DFT results

Formula	Symmetry	Method	Calculated band gap [eV]
Pt₂Ga₂Al	P3̄m1	DFT-HSE06	0.00